First-principles data

Crystal, Space group, System, Theory, Result
tetragonal CuCd2GaS4 (copper cadmium gallium sulfide), #121, -0.5% uniaxial strain along [001], GLLB-SC, directionally averaged hole effective mass (harmonic mean) 0.777 mₑ
monoclinic silyl fluoride (SiH3F), #14, -, DD-r2SCANH, theoretical lowest direct band-gap energy E_dir 10.56 eV